DFT (r2SCAN) run on Sr/W co-substituted Pca2₁ Hf0.5Zr0.5O2 (Sr on 6.25% of cation sites, W on 6.25% of cation sites), no applied stress, one quasirandom Hf14Zr14Sr2W2O64 supercell, lowest-energy route found for polarity inversion of 32 f.u., path unconstrained (remark: not checked against measurements) finished: barrier height for polarization switching = 6.0 meV per formula unit
DFT-LDA run on C-substituted o-Hf0.5Zr0.5O2 (Pca2₁, polar) with C on 1.56% of anion sites and compensating vacancies on 1.56% of O sites, zero pressure, single Hf16Zr16CO62 SQS realization, uniform (no nucleation or domain walls) switching through the tetragonal phase (remark: not checked against measurements) finished: barrier height for polarization switching = 28.7 meV per formula unit, E_reversed − E_initial (dopants fixed in place) = -0.5 meV per formula unit, spontaneous polarisation along c, taken as half the switched charge = 49.4 μC/cm2
DFT (PBEsol) run on Pca2₁ Hf0.5Zr0.5O2 with 3.12% Mg on cation sites, compensated by vacancies on 1.56% of O sites, (001) thin film, in-plane biaxial strain +1%, one Zr16Hf15MgO63 quasirandom supercell, homogeneous ferroelectric switching with the path passing through the tetragonal polymorph (remark: not checked against measurements) finished: barrier height for polarization switching = 48.4 meV per formula unit, E_reversed − E_initial (dopants fixed in place) = 8.8 meV per formula unit, spontaneous polarisation along c, taken as half the switched charge = 47.1 μC/cm2
r2SCAN+rVV10 run on Pca2₁ HfO2 with 6.25% Gd on cation sites, compensated by vacancies on 1.56% of O sites, (111) film, -2% biaxial strain, Hf30Gd2O63 SQS cell, homogeneous polarization switching via Pbcm with O crossing the cation planes (remark: not checked against measurements) finished: barrier height for polarization switching = 145.9 meV per formula unit, E_reversed − E_initial (dopants fixed in place) = 9.0 meV per formula unit, spontaneous polarisation along c, taken as half the switched charge = 65.5 μC/cm2, out-of-plane spontaneous polarisation = 39.0 μC/cm2
DFT (r2SCAN) run on wurtzite Al0.67Sc0.33N with As on 2.08% of the anion sites, stress-free, one quasi-random Al32Sc16N47As cell, uniform polarization reversal through the layered hexagonal structure (remark: not checked against measurements) finished: barrier height for polarization switching = 136.5 meV per formula unit, E_reversed − E_initial (dopants fixed in place) = 14.3 meV per formula unit, spontaneous polarisation along c, taken as half the switched charge = 107.6 μC/cm2
r2SCAN+rVV10 run on polar orthorhombic (Pca21) HfO2 with Sn on 6.25% of the cation sites, (001) film at 0% biaxial strain, one quasi-random Hf30Sn2O64 cell, lowest unconstrained path found for polarization reversal in 32 formula units (remark: not checked against measurements) finished: barrier height for polarization switching = 39.9 meV per formula unit
DFT (r2SCAN) run on wurtzite AlN containing 4.17 at.% neodymium relative to total cations, zero external stress, single Al46Nd2N48 SQS cell, concerted ferroelectric switching via layered hexagonal geometry (remark: not checked against measurements) finished: barrier height for polarization switching = 262.1 meV per formula unit, E_reversed − E_initial (dopants fixed in place) = 0.0 meV per formula unit, spontaneous polarisation along c, taken as half the switched charge = 131.4 μC/cm2
DFT-LDA run on Sc/W co-substituted Pca2₁ ZrO2 (Sc on 12.5% of cation sites, W on 6.25% of cation sites), zero pressure, single Zr26Sc4W2O64 SQS realization, uniform (no nucleation or domain walls) switching through the tetragonal phase (remark: not checked against measurements) finished: barrier height for polarization switching = 29.9 meV per formula unit, E_reversed − E_initial (dopants fixed in place) = -1.0 meV per formula unit, spontaneous polarisation along c, taken as half the switched charge = 54.4 μC/cm2
DFT-LDA run on Pca2₁ ZrO2 with 6.25% In on cation sites, compensated by vacancies on 1.56% of O sites, (001) film under +2% biaxial strain, one quasirandom Zr30In2O63 supercell, lowest of the unconstrained polarization-reversal paths found, 32 f.u. reversed (remark: not checked against measurements; the path passes a structure below both polar states; the saddle is unconfirmed) finished: barrier height for polarization switching = 15.5 meV per formula unit
DFT (PBEsol) run on wurtzite-structure ZnO with 2.08% cation-site occupancy by tin and 2.08% charge-compensating metal-site vacancies, zero external stress, single Zn46SnO48 SQS cell, concerted ferroelectric switching via layered hexagonal geometry (remark: not checked against measurements) finished: barrier height for polarization switching = 91.2 meV per formula unit, E_reversed − E_initial (dopants fixed in place) = 0.0 meV per formula unit, spontaneous polarisation along c, taken as half the switched charge = 81.2 μC/cm2
DFT (r2SCAN) run on polar orthorhombic (Pca21) Hf0.5Zr0.5O2 with Y on 6.25% of the cation sites and Ta on 6.25% of the cation sites, (001) film at +2% biaxial strain, one quasi-random Hf14Zr14Y2Ta2O64 cell, uniform polarization reversal with the polar and spacer layers swapping roles (remark: not checked against measurements) finished: barrier height for polarization switching = 4.6 meV per formula unit, E_reversed − E_initial (dopants fixed in place) = -2.4 meV per formula unit, spontaneous polarisation along c, taken as half the switched charge = 41.9 μC/cm2
r2SCAN+rVV10 run on wz-GaN:Li,Si with 8.33% Li and 16.7% Si as percentages of all cation sites, no applied stress, one quasirandom Ga36Si8Li4N48 supercell, lowest-energy route found for polarity inversion of 48 f.u., path unconstrained (remark: not checked against measurements) finished: barrier height for polarization switching = 123.8 meV per formula unit
r2SCAN+rVV10 run on wurtzite AlN with O on 6.25% of the anion sites and compensating vacancies on 2.08% of the cation sites, (0001) film at +3% biaxial strain, Al47N45O3 cell, uniform polarization reversal through the layered hexagonal structure (remark: not checked against measurements) finished: barrier height for polarization switching = 194.3 meV per formula unit, E_reversed − E_initial (dopants fixed in place) = 0.0 meV per formula unit
DFT-LDA run on Ca/Ta co-substituted Pca2₁ HfO2 (Ca on 3.12% of cation sites, Ta on 6.25% of cation sites), zero pressure, single Hf29Ta2CaO64 SQS realization, uniform (no nucleation or domain walls) switching through the tetragonal phase (remark: not checked against measurements) finished: barrier height for polarization switching = 69.7 meV per formula unit, E_reversed − E_initial (dopants fixed in place) = -3.8 meV per formula unit, spontaneous polarisation along c, taken as half the switched charge = 56.9 μC/cm2
HSE06 on r2SCAN+rVV10 geometries run on wurtzite ZnO with Be on 25% of the cation sites, (0001) film at -1% biaxial strain, one quasi-random Zn36Be12O48 cell, lowest unconstrained path found for polarization reversal in 48 formula units (remark: not checked against measurements) finished: barrier height for polarization switching = 33.0 meV per formula unit
DFT (r2SCAN) run on polar orthorhombic (Pca21) ZrO2 with Sc on 3.12% of the cation sites and Cl on 1.56% of the anion sites, no applied stress, one quasirandom Zr31ScO63Cl supercell, lowest-energy route found for polarity inversion of 32 f.u., path unconstrained (remark: not checked against measurements; the saddle is unconfirmed) finished: barrier height for polarization switching = 39.4 meV per formula unit